DFT results

compound; space group; system; theory; result
SrGeTeO₆; P312; -; r²SCAN, with polar phonons by Feynman's polaron; Fröhlich polaron mass for electrons 0.732 m_0
rubidium cyanate; P4/mmm; -; HSE06; calculated direct gap Eg^dir 5.62 eV
Cs₂NaSbF₆; R3m; -; r²SCAN; "D_calc 2.99 g/cm³; energy relative to competing phases 166 meV atom⁻¹; cohesive energy 3.72 eV per atom"
beta-beryllia; -; carriers: holes; PBEsol, with HSE06's band energies; HSE06 valence-band density-of-states mass 3.58 m_0